Computed values

[transition-state theory on r²SCAN+rVV10] HfO2(-111) (monoclinic, hydroxylated, terminal OH 2.3/nm², bridging OH 2.3/nm²), reaction MoCl5 → MoCl4* + Cl*, 1.31 nm² slab cell, gas phase at 10 Pa (remark: this method missed its lab check on sticking probabilities; a higher saddle may lie on the way; an unconfirmed saddle; from a constrained structure, not a true saddle; other bonds change too; the saddle covers only part of the step; the saddle may be that of another motion): log10 of the reverse rate constant in s⁻¹ at 250 °C = 5.3
[transition-state theory on optB88-vdW//r²SCAN+rVV10] bare NiAl(110), tetrakis(ethylmethylamido)hafnium adsorbed, 0.92 nm² cell (remark: not checked against measurements; crowded by its periodic images): Arrhenius activation energy for molecular desorption (250 °C) = 2.15 eV, log10 of the rate coefficient for molecular desorption in s⁻¹ at 150 °C = -2.4, log10 of the rate coefficient for molecular desorption in s⁻¹ at 250 °C = 2.6, log10 of the rate coefficient for molecular desorption in s⁻¹ at 350 °C = 5.9, log10 of the rate coefficient for molecular desorption in s⁻¹ at 450 °C = 8.3